First-principles data

When the (010) surface of IrAsTe [P2_1/c] (12.3 Å film) is calculated with r²SCAN, the mean nearest-neighbor separation is 2.491 angstrom, the slab thickness d between the centres of the outermost atoms is 11.07 angstrom and the minimum interatomic distance is 2.357 angstrom. When the (10-10) surface of LaCuIn [P-62m] (6.4 Å film) is calculated with r²SCAN, the mean nearest-neighbor separation is 2.859 angstrom, the slab thickness d between the centres of the outermost atoms is 5.081 angstrom and the minimum interatomic distance is 2.783 angstrom. When the (001) surface of Y2NiSi2 [C2/m] (8.8 Å film) is calculated with r²SCAN, the mean nearest-neighbor separation is 2.577 angstrom, the slab thickness d between the centres of the outermost atoms is 7.005 angstrom and the minimum interatomic distance is 2.347 angstrom. We ran HSE on the (110) surface of Fr3IrF6 [Fm-3m] (13.6 Å film) and found that its mean nearest-neighbor separation is 2.305 angstrom, its slab thickness d between the centres of the outermost atoms is 12.57 angstrom and its minimum interatomic distance is 1.992 angstrom. We ran GGA-PBEsol on the (100) surface of CaMgCu [Pbcm] (5.7 Å film) and found that its mean nearest-neighbor separation is 2.794 angstrom, its slab thickness d between the centres of the outermost atoms is 3.799 angstrom and its minimum interatomic distance is 2.723 angstrom. We ran r²SCAN on the (10-10) surface of Mg2YPd4Al [R-3m] (6.5 Å film) and found that its mean nearest-neighbor separation is 2.619 angstrom, its slab thickness d between the centres of the outermost atoms is 5.407 angstrom and its minimum interatomic distance is 2.445 angstrom. We ran r²SCAN on the (100) surface of MgGa2SiN4 [I-42m] (4.5 Å film) and found that its mean nearest-neighbor separation is 1.805 angstrom, its slab thickness d between the centres of the outermost atoms is 4.118 angstrom and its minimum interatomic distance is 1.700 angstrom. We ran HSE on the (010) surface of CdZnO2 [Pna2_1] (13.7 Å film) and found that its mean nearest-neighbor separation is 1.996 angstrom, its slab thickness d between the centres of the outermost atoms is 12.24 angstrom and its minimum interatomic distance is 1.863 angstrom. We ran r²SCAN on the (11-20) surface of Mg6Pd2Zn [P-3m1] (4.6 Å film) and found that its mean nearest-neighbor separation is 2.699 angstrom, its slab thickness d between the centres of the outermost atoms is 3.098 angstrom and its minimum interatomic distance is 2.623 angstrom. We ran GGA-PBEsol on the (11-20) surface of LiTbSe2 [R-3m] (4.0 Å film) and found that its mean nearest-neighbor separation is 2.549 angstrom, its slab thickness d between the centres of the outermost atoms is 2.250 angstrom and its minimum interatomic distance is 2.508 angstrom. We ran GGA-PBEsol on the (010) surface of Al5NP3As [Imm2] (5.7 Å film) and found that its mean nearest-neighbor separation is 2.208 angstrom, its slab thickness d between the centres of the outermost atoms is 4.465 angstrom and its minimum interatomic distance is 1.878 angstrom. When the (100) surface of NaMg2AlS4 [I-42m] (15.0 Å film) is calculated with HSE, the mean nearest-neighbor separation is 2.352 angstrom, the slab thickness d between the centres of the outermost atoms is 14.63 angstrom and the minimum interatomic distance is 2.195 angstrom. When the (110) surface of MnNi2Al3 [P4/mmm] (5.9 Å film) is calculated with GGA-PBEsol, the mean nearest-neighbor separation is 2.444 angstrom, the slab thickness d between the centres of the outermost atoms is 4.317 angstrom and the minimum interatomic distance is 2.377 angstrom. We ran r²SCAN on the (100) surface of HfZrNb2Si2 [I4mm] (5.7 Å film) and found that its mean nearest-neighbor separation is 2.688 angstrom, its slab thickness d between the centres of the outermost atoms is 4.014 angstrom and its minimum interatomic distance is 2.624 angstrom. When the (010) surface of UAs2 [Pnma] (3.8 Å film) is calculated with GGA-PBEsol, the mean nearest-neighbor separation is 2.708 angstrom, the slab thickness d between the centres of the outermost atoms is 2.332 angstrom and the minimum interatomic distance is 2.708 angstrom. When the (110) surface of MgHfPt2Sb2 [I-42d] (8.9 Å film) is calculated with r²SCAN, the mean nearest-neighbor separation is 2.665 angstrom, the slab thickness d between the centres of the outermost atoms is 7.121 angstrom and the minimum interatomic distance is 2.563 angstrom. We ran r²SCAN on the (001) surface of scheelite-type CaMoO4 [I41/a] (8.5 Å film) and found that its mean nearest-neighbor separation is 1.877 angstrom, its slab thickness d between the centres of the outermost atoms is 7.549 angstrom and its minimum interatomic distance is 1.753 angstrom. We ran GGA-PBEsol on a (110) film of Cr4Al (about 9 Å thick ({310} on the underlying cubic axes), with V for the outermost Cr) and found that its mean nearest-neighbor separation is 2.362 angstrom, its thickness t measured between outermost atomic centres is 8.316 angstrom and its nearest-neighbour separation between a substitutional atom and the host film is 2.215 angstrom. We ran r²SCAN on the (110) surface of Y2ZnIn [Fm-3m] (12.8 Å film) and found that its mean nearest-neighbor separation is 3.135 angstrom, its slab thickness d between the centres of the outermost atoms is 10.64 angstrom and its minimum interatomic distance is 3.065 angstrom. We ran r²SCAN on the (0001) surface of Mg3La [P6_3/mmc] (10.5 Å film) and found that its mean nearest-neighbor separation is 3.235 angstrom, its slab thickness d between the centres of the outermost atoms is 7.985 angstrom and its minimum interatomic distance is 3.171 angstrom. When a (110) thin film of NbWMo (about 8 Å thick ({10-10} on the underlying hexagonal axes), with Al for the outermost W) is calculated with GGA-PBEsol, the mean nearest-neighbor separation is 2.658 angstrom, the thickness t measured between outermost atomic centres is 6.292 angstrom and the nearest-neighbour separation between a substitutional atom and the host film is 2.692 angstrom. We ran GGA-PBEsol on the (100) surface of Pt2Pd2Ni5 [C2/m] (20.8 Å film) and found that its mean nearest-neighbor separation is 2.481 angstrom, its slab thickness d between the centres of the outermost atoms is 19.74 angstrom and its minimum interatomic distance is 2.346 angstrom. When the (110) surface of NbMoPt4 [Pmmm] (4.5 Å film) is calculated with r²SCAN, the mean nearest-neighbor separation is 2.610 angstrom, the slab thickness d between the centres of the outermost atoms is 2.337 angstrom and the minimum interatomic distance is 2.505 angstrom. We ran HSE on the (010) surface of Bi2Se2Te [Immm] (8.7 Å film) and found that its mean nearest-neighbor separation is 2.896 angstrom, its slab thickness d between the centres of the outermost atoms is 6.386 angstrom and its minimum interatomic distance is 2.790 angstrom.